Computed values

cubic Li2CaPb in Fm-3m, cubic by r²SCAN+rVV10 → net moment 0.00 μB per atom